Computed values

Compound  Symmetry  Case  Theory  Remark  Result  measured
CsMgBr3  P63/mmc, No. 194  -  r2SCAN  without LO-TO splitting  top zone-centre optical mode 326 cm⁻¹  -
zinc-blende InP  F-43m  -  PBE  -  isotropic Poisson ratio (VRH) 0.276; empirically predicted hardness HV 4.731 GPa; polycrystalline longitudinal elastic wave velocity vl 4.702 km s⁻¹; polycrystalline shear wave velocity 2.616 km s⁻¹; Debye temperature from elastic wave velocities 291.1 K  Poisson's ratio = 0.37 (zincblende, single crystal, 300 K, stress and strain within (111) plane, derived from measured elastic constants, ultrasound velocity), Knoop hardness = 535 kgf/mm², or 5.25 GPa (sphalerite, H15 load), longitudinal speed of sound = 5.13 km/s, transverse speed of sound = 3.1 km/s (zincblende, 300 K), Debye temperature = 321 K (zincblende, 0 K)
GeBi2S2Te2  I-4m2, No. 119  8 GPa  MACE-MPA-0 (machine-learned potential)  -  V/N 27 Å³ per atom  -
Ti2PbC MAX phase  -  (0001) biaxial strain, ε∥ = +1.5%, ε⊥ = 0  PBE  -  electronic density of states near the Fermi level (within about 0.2 eV) 0.564 states/eV per atom  -
rock-salt MgS  -  (001) biaxial strain, ε∥ = +2%, ε⊥ = 0  B3LYP  -  computed Eg^dir 5.061 eV  -
PtNiGeSi  Pm, No. 6  -  PBE  -  electronic density of states near the Fermi level (within about 0.2 eV) 0.279 states/eV per atom  -
CSi2O6  C222, No. 21  2 GPa  PW91  -  computed energy band gap 6.1 eV  -
VCoNiSi3  R3m, No. 160  +1.2% strain applied along the [0001] axis  r2SCAN  -  electronic density of states near the Fermi level (within about 0.4 eV) 0.485 states/eV per atom; strain energy per atom 1.643 meV atom⁻¹; longitudinal stress in uniaxial tension (+) or compression (−) 3.343 GPa  -